Calculated properties

At the vdW-DF2 level, Nd2CN2O2 (P-3m1, #164) (remark: doubtful: it includes the strain energy of another functional's geometry) shows a formation energy per atom of -2.29 eV atom⁻¹.